DFT results

Formula	Space group	Case	Theory	Remark	Result
GaAl2N3	Cc	free holes	HSE06 + spin-orbit coupling	-	Seebeck coefficient S at T = 900 K and doping concentration 1e+18 cm⁻³ 822 uV/K; Seebeck coefficient S at T = 900 K and doping concentration 1e+19 cm⁻³ 624 uV/K; Seebeck coefficient S at T = 900 K and doping concentration 1e+20 cm⁻³ 426 uV/K; Seebeck coefficient S at T = 900 K and doping concentration 1e+21 cm⁻³ 230 uV/K
calcium orthogermanate	Fddd	conduction-band electrons	r²SCAN + spin-orbit coupling	-	Seebeck coefficient S at T = 900 K and doping concentration 1e+18 cm⁻³ -531 uV/K; Seebeck coefficient S at T = 900 K and doping concentration 1e+19 cm⁻³ -334 uV/K; Seebeck coefficient S at T = 900 K and doping concentration 1e+20 cm⁻³ -153 uV/K
hexagonal WC	P-6m2	holes	r²SCAN + spin-orbit coupling	The undoped crystal's own electrons and holes change the coefficient by 10 μV/K or more up to 10²¹ per cm³ at 300 K, up to 10²¹ at 600 K and up to 10²¹ at 900 K, and the second set's often at heavier doping and lower temperature too. Those values hang on the overlap, and on giving electrons and holes the same relaxation time. r2SCAN can close a real gap. HSE06 gives these bands no gap	Seebeck coefficient S at T = 900 K and doping concentration 1e+18 cm⁻³ 30 uV/K; Seebeck coefficient S at T = 900 K and doping concentration 1e+19 cm⁻³ 30 uV/K; Seebeck coefficient S at T = 900 K and doping concentration 1e+20 cm⁻³ 30 uV/K; Seebeck coefficient S at T = 900 K and doping concentration 1e+21 cm⁻³ 35 uV/K
calcium peroxide	Immm	conduction-band electrons	r²SCAN + spin-orbit coupling	-	Seebeck coefficient S at T = 900 K and doping concentration 1e+18 cm⁻³ -724 uV/K; Seebeck coefficient S at T = 900 K and doping concentration 1e+19 cm⁻³ -526 uV/K; Seebeck coefficient S at T = 900 K and doping concentration 1e+20 cm⁻³ -330 uV/K; Seebeck coefficient S at T = 900 K and doping concentration 1e+21 cm⁻³ -147 uV/K